DFT results

Compound; System; Method; Remark; Result
WCl5/α-cristobalite SiO2(101), single-silanol density 4.9 nm⁻²; associative (non-dissociative) adsorption at 0.61 nm⁻²; r2SCAN+rVV10; -; "net charge of the adsorbed species by Bader partitioning -0.06 e; vacuum-level change caused by the adsorbate 0.36 eV; adsorbate magnetic moment, Hirshfeld spin analysis, magnitude 0.97 Bohr magnetons"
iPrOH adsorbed on bare α-MoO3(010); coverage 0.77 per nm², intact; r2SCAN+rVV10; -; "net charge of the adsorbed species by Bader partitioning 0.04 e; vacuum-level change caused by the adsorbate -0.47 eV"
Sc(CH3CH(CH2)CH3)Cp2 adsorbed on Al/Sc-terminated Al3Sc(111); -; rev-vdW-DF2; "a pose with a barely broken bond is lower; some starts fell apart, so it may be short-lived"; "net charge of the adsorbed species by Bader analysis -0.45 e; ΔWF on adsorption, 2.03 nm² per adsorbate -0.72 eV; ω_max of the adsorbate (harmonic) 3151 cm⁻¹"
CH3CHCH3 on the Si/Ti-terminated C54 TiSi2(131) surface (a < b < c setting); -; rev-vdW-DF2; -; "net charge of the adsorbed species by Bader analysis -0.63 e; ΔWF on adsorption, 1.11 nm² per adsorbate -0.44 eV; ω_max of the adsorbate (harmonic) 2997 cm⁻¹"
H2 adsorbed on Ru(0001) with an H precoverage of 7.9 nm⁻²; slab area 1.02 × 10⁻¹⁴ cm² per cell; rev-vdW-DF2; -; "net charge of the adsorbed species by Bader analysis -0.03 e; change in work function due to adsorption -0.19 eV; ω_max of the adsorbate (harmonic) 2466 cm⁻¹"
atomic F adsorbed on 4H-SiC(0001), with one OH on each top Si atom; θ = 1.02 nm⁻²; r2SCAN+rVV10; "a self-trapped state could be lower; the gap nearly closes, so it's sensitive to the cell and method; an idealized termination"; "net charge of the adsorbed species by Bader partitioning -0.78 e; vacuum-level change caused by the adsorbate 1.31 eV; adsorbate magnetic moment, Hirshfeld spin analysis, magnitude 0.00 Bohr magnetons"
NiOCp adsorbed on Ni(111); -; rev-vdW-DF2; -; "net charge of the adsorbed species by Bader analysis -0.90 e; ΔWF on adsorption, 0.85 nm² per adsorbate -1.07 eV; ω_max of the adsorbate (harmonic) 3061 cm⁻¹"
atomic fluorine adsorbed on the Al-terminated (100) surface of RuAl with 5.6 preadsorbed CH3 per nm²; slab area 1.07 × 10⁻¹⁴ cm² per cell; rev-vdW-DF2; -; "net charge of the adsorbed species by Bader analysis -0.89 e; change in work function due to adsorption 0.35 eV; ω_max of the adsorbate (harmonic) 556 cm⁻¹"
SiH4 on aminated monoclinic HfO2(001) bearing 3.8 nm⁻² bridging NH2 and 3.8 nm⁻² bridging OH; associative (non-dissociative) adsorption at 0.95 nm⁻²; r2SCAN+rVV10; the surface is metastable, as it has a lower form; "net charge of the adsorbed species by Bader partitioning 0.01 e; vacuum-level change caused by the adsorbate -0.05 eV"
HNMe2 adsorbed on a free sheet of graphene; coverage 0.77 per nm², intact; r2SCAN+rVV10; -; "net charge of the adsorbed species by Bader partitioning 0.01 e; adsorbate-induced work function change -0.29 eV"
SiMe3(OMe) adsorbed on bare Ge(100), with buckled dimers (p(2×2)); associative (non-dissociative) adsorption at 0.78 nm⁻²; r2SCAN+rVV10; -; "net charge of the adsorbed species by Bader partitioning 0.01 e; vacuum-level change caused by the adsorbate -0.95 eV"
CF4 on TiN(111) with surface NH groups at full coverage in the next nitrogen lattice positions; associative (non-dissociative) adsorption at 1.08 nm⁻²; r2SCAN+rVV10; an idealized termination; "net charge of the adsorbed species by Bader partitioning -0.02 e; adsorbate-induced work function change -0.02 eV"
CH3C(C)CH3 adsorbed on Si-terminated Mo5Si3(110); -; rev-vdW-DF2; -; "net charge of the adsorbed species by Bader analysis -1.52 e; ΔWF on adsorption, 1.01 nm² per adsorbate -0.50 eV; ω_max of the adsorbate (harmonic) 3012 cm⁻¹"
BuPO3H2 adsorbed on Si(100)-(2×1), with one Cl on each dimer atom; coverage 0.42 per nm², intact; r2SCAN+rVV10; "at best metastable, as a reacted form is lower in r2SCAN+rVV10; a bond of the surface opens"; "net charge of the adsorbed species by Bader partitioning -0.04 e; vacuum-level change caused by the adsorbate -0.65 eV"
H2 adsorbed on Mo(110) precovered with 7.1 CO per nm²; 1.12 nm² cell; rev-vdW-DF2; -; "net charge of the adsorbed species by Bader analysis -0.09 e; change in work function due to adsorption -0.25 eV; ω_max of the adsorbate (harmonic) 2821 cm⁻¹"
SiH2I2 adsorbed on Si-terminated CoSi2(111) precovered with 4.0 (Cp) per nm²; slab area 1.49 × 10⁻¹⁴ cm² per cell; rev-vdW-DF2; -; "net charge of the adsorbed species by Bader analysis 0.03 e; change in work function due to adsorption 0.00 eV; ω_max of the adsorbate (harmonic) 2216 cm⁻¹"
cyclo[CH2CH2CH2CH2CH2CH2CH2CH]* on Al/Ir-terminated IrAl(110); -; rev-vdW-DF2; -; "net charge of the adsorbed species by Bader analysis -0.16 e; ΔWF on adsorption, 1.02 nm² per adsorbate -0.76 eV; ω_max of the adsorbate (harmonic) 2964 cm⁻¹"
methyl alcohol adsorbed on an uncovered aluminum (111) surface; associative (non-dissociative) adsorption at 0.91 nm⁻²; r2SCAN+rVV10; some Bader basins are ill defined; net charge of the adsorbed species by Bader partitioning -0.11 e
MoF6 adsorbed on amorphous Si2N2O with 1.7 NH2, 3.4 OH and 3.4 NH per nm²; coverage 0.85 per nm², intact; r2SCAN+rVV10; "one small patch, and a learned potential made the glass; the surface is metastable, as it has a lower form"; "net charge of the adsorbed species by Bader partitioning -0.31 e; vacuum-level change caused by the adsorbate 0.67 eV"
HfI4 adsorbed on monolayer MoS2 (freestanding); associative (non-dissociative) adsorption at 0.72 nm⁻²; r2SCAN+rVV10; -; "net charge of the adsorbed species by Bader partitioning 0.05 e; vacuum-level change caused by the adsorbate -0.06 eV"
surface-bound SiH2Br on silicon-terminated TaSi2(10-12); -; rev-vdW-DF2; -; "net charge of the adsorbed species by Bader analysis -0.60 e; ΔWF on adsorption, 1.53 nm² per adsorbate 0.08 eV; ω_max of the adsorbate (harmonic) 1523 cm⁻¹"
Al(CH2CHCH2)(N(CH3)2) adsorbed on Al/Co-terminated CoAl(110); -; rev-vdW-DF2; -; "net charge of the adsorbed species by Bader analysis -0.10 e; ΔWF on adsorption, 0.91 nm² per adsorbate -1.22 eV; ω_max of the adsorbate (harmonic) 2979 cm⁻¹"
adsorbed N2 on hydroxylated anatase-TiO2(001), 4.7 terminal OH/nm²; associative (non-dissociative) adsorption at 0.78 nm⁻²; r2SCAN+rVV10; the real surface's reconstruction is left out; "net charge of the adsorbed species by Bader partitioning 0.00 e; vacuum-level change caused by the adsorbate -0.04 eV"
CF3CO adsorbed on Rh(111) with a precoverage of 4.0 CO nm⁻²; slab area 1.01 × 10⁻¹⁴ cm² per cell; rev-vdW-DF2; -; "net charge of the adsorbed species by Bader analysis -0.47 e; change in work function due to adsorption 0.09 eV; ω_max of the adsorbate (harmonic) 1230 cm⁻¹"
TaCl5 adsorbed on bare bixbyite Y2O3(111); coverage 0.52 per nm², intact; r2SCAN+rVV10; -; "net charge of the adsorbed species by Bader partitioning -0.43 e; vacuum-level change caused by the adsorbate 0.66 eV"
TiCl4 adsorbed on hydroxylated α-Al2O3(1-102), with 4.1 terminal OH and 4.1 bridging OH per nm²; coverage 0.82 per nm², intact; r2SCAN+rVV10; a bond of the surface opens; "net charge of the adsorbed species by Bader partitioning -0.38 e; vacuum-level change caused by the adsorbate 0.81 eV"
HBr adsorbed on monolayer WSe2 (freestanding); associative (non-dissociative) adsorption at 0.66 nm⁻²; r2SCAN+rVV10; -; "net charge of the adsorbed species by Bader partitioning -0.03 e; vacuum-level change caused by the adsorbate 0.21 eV"
BCl2/Ir(111); -; rev-vdW-DF2; -; "net charge of the adsorbed species by Bader analysis -0.01 e; ΔWF on adsorption, 1.03 nm² per adsorbate -0.02 eV; ω_max of the adsorbate (harmonic) 745 cm⁻¹"
SiMe4 adsorbed on bare W(110); associative (non-dissociative) adsorption at 0.88 nm⁻²; r2SCAN+rVV10; -; "net charge of the adsorbed species by Bader partitioning -0.05 e; adsorbate-induced work function change -0.84 eV"
Ta(NH3)Br(ads) on nitrogen-terminated ε-TaN(10-11); -; rev-vdW-DF2; -; "net charge of the adsorbed species by Bader analysis 0.84 e; ΔWF on adsorption, 1.12 nm² per adsorbate -0.60 eV; ω_max of the adsorbate (harmonic) 3428 cm⁻¹"
Si3H8 adsorbed on the O-precovered (12.1 nm⁻²), Si-terminated (112) surface of tetragonal MoSi2; slab area 1.24 × 10⁻¹⁴ cm² per cell; rev-vdW-DF2; "the surface itself rearranges; the layer has a lower arrangement that the search missed; may include a further rebuilding of the surface"; "net charge of the adsorbed species by Bader analysis 0.09 e; change in work function due to adsorption -0.78 eV; ω_max of the adsorbate (harmonic) 2185 cm⁻¹"
adsorbed CH3C(CH)(CH2)NH2 on β-phase Mo2N(001) with a mixed Mo–N termination; -; rev-vdW-DF2; -; "net charge of the adsorbed species by Bader analysis -0.95 e; ΔWF on adsorption, 1.08 nm² per adsorbate -0.38 eV; ω_max of the adsorbate (harmonic) 3384 cm⁻¹"